Simulation summary

r2SCAN run on orthorhombic ordered PbSe0.4Te0.6 [Fmmm], substitutional Au on the Pb site (next to 5 Se and 1 Te), 1/15 substitution (remark: doubtful) finished: substitution energy = 2.0 eV
PET-OMat-S (machine-learned potential) run on orthorhombic RbNaPtAs2 [Cmcm], substitutional Si on the As site, 1/16 substitution finished: substitution energy = 0.5 eV
OFR2 run on hexagonal Nb4InGaB2 [P-6m2], substitutional Hg on the Ga site, 1/4 substitution (remark: doubtful: it includes the strain energy of another functional's geometry) finished: substitution energy = 1.1 eV
AM05 run on trigonal Nb6CN2 [P312], substitutional As on the N site (site 2 of 2), 1/6 substitution (remark: doubtful: it includes the strain energy of another functional's geometry) finished: substitution energy = 5.2 eV
r2SCAN run on Pd2NiZn [P4/mmm], Al substituting for Zn, 1 in 8 finished: substitution energy = -1.1 eV
HSE06 run on LN-type ZnSnO3, substitutional Au on the Sn site, 1/8 substitution (remark: doubtful: the run may have ended in a false, metastable or unconverged electronic or spin state) finished: substitution energy = 7.5 eV
PET-MAD-S 1.6 (machine-learned potential) run on body-centered tetragonal In, Hg at a substitutional site, 1/32 substitution finished: substitution energy = 0.1 eV
LDA run on tetragonal LiAg3Br4 [I-42m], substitutional Cd on the Li site, 1/4 substitution (remark: doubtful: it includes the strain energy of another functional's geometry) finished: substitution energy = 3.1 eV
PBEsol run on rock-salt TiC [Fm-3m], substitutional S on the C site, 1/27 substitution finished: substitution energy = -0.5 eV
PBEsol run on monoclinic CoCu7 [P2/m], substitutional Fe on the Cu site (site 4 of 5), 1/28 substitution finished: substitution energy = 0.2 eV
r2SCAN run on Cs2GeSe4 [C2/m], Rb substituting for Cs (site 2 of 2), 1 in 12 finished: substitution energy = 0.2 eV
r2SCAN+SOC run on orthorhombic PtSi, substitutional W on the Pt site, 1/16 substitution (remark: doubtful: it includes the strain energy of another functional's geometry) finished: substitution energy = 1.3 eV
HSE06 run on monoclinic MgFe2O4 [P2/m], substitutional Sn on the Fe site, 1/8 substitution (remark: doubtful: it includes the strain energy of another functional's geometry) finished: substitution energy = 1.8 eV
HSE06 run on rhombohedral Ti5Al2N3 [R-3m], substitutional Hf on the Ti site (site 2 of 3), 1/20 substitution finished: substitution energy = 0.6 eV
PBEsol run on ZrNiCuAl [P-6m2], Hf substituting for Zr (8-fold site), 1 in 8 finished: substitution energy = 0.1 eV
PBEsol run on trigonal Sc3Cu4Sn2 [P31m], substitutional Fe on the Cu site (9-fold site), 1/12 substitution finished: substitution energy = 1.1 eV
PBEsol run on majindeite (Mg2Mo3O8), substitutional Te on the Mg site (4-fold site), 1/4 substitution (remark: doubtful: this method may have relaxed the cell to another structure than the given one) finished: substitution energy = 7.7 eV
LDA run on triclinic Ge2SnTe4 [P-1], substitutional Sb on the Ge site, 1/10 substitution (remark: doubtful: it includes the strain energy of another functional's geometry) finished: substitution energy = 0.0 eV
mBEEF run on C38-type MnAlGe, substitutional Ga on the Al site, 1/8 substitution (remark: doubtful: it includes the strain energy of another functional's geometry) finished: substitution energy = 0.3 eV
HSE06 run on Ti8CN4 [P-4m2], Mn substituting for Ti (site 1 of 4), 1 in 16 (remark: doubtful: the cell isn't fully relaxed) finished: substitution energy = 2.3 eV
LDA run on orthorhombic Ag3PS4 [Pmn21], substitutional Si on the S site (site 2 of 3), 1/16 substitution (remark: doubtful: it includes the strain energy of another functional's geometry) finished: substitution energy = 1.8 eV
HSE06 run on cubic double perovskite Ba2YMoO6, substitutional La on the Y site, 1/4 substitution finished: substitution energy = 1.3 eV
PBEsol run on ScCoZn [P31m], Ir substituting for Co (next to 6 Sc and 3 Zn), 1 in 9 finished: substitution energy = -1.0 eV
r2SCAN run on tetragonal ZrNi4P2 [P42/mnm], substitutional W on the Zr site, 1/4 substitution finished: substitution energy = 3.5 eV
optPBE-vdW run on monoclinic Ag2Ga2STe3 [C2], substitutional P on the Te site (site 1 of 2), 1/12 substitution (remark: doubtful: it includes the strain energy of another functional's geometry) finished: substitution energy = 0.9 eV
HSE06 run on cubic InGa2 [Fd-3m], substitutional Hg on the In site, 1/8 substitution (remark: doubtful) finished: substitution energy = 0.0 eV
HSE06 run on tetragonal Ba3Mg4La [P4/mmm], substitutional Zr on the La site, 1/4 substitution finished: substitution energy = 1.2 eV
PBEsol run on Y2Pd4GaSn3 [C222], Cu substituting for Pd (site 2 of 3), 1 in 12 finished: substitution energy = 0.8 eV
r2SCAN-L run on MoO3-II, substitutional Cr on the Mo site, 1/8 substitution (remark: doubtful: it includes the strain energy of another functional's geometry) finished: substitution energy = 2.4 eV
AM05 run on K2HfTeO6 [Fm-3m], Nb substituting for Hf, 1 in 4 (remark: doubtful: it includes the strain energy of another functional's geometry) finished: substitution energy = 2.7 eV
LAK run on AlB2-type TaB2 [P6/mmm], substitutional Hf on the Ta site, 1/8 substitution (remark: doubtful: it includes the strain energy of another functional's geometry) finished: substitution energy = -1.2 eV
r2SCAN run on ordered HfS1.5Se0.5, substitutional P on the Se site in a sheet, 1/6 substitution (remark: doubtful) finished: substitution energy = 2.5 eV